1. NaZrSe2 (R-3m, no. 166): r2SCAN+rVV10 density 5.09 g/cm³, cohesive energy 4.67 eV/atom, states at Fermi level 0.41 per eV per atom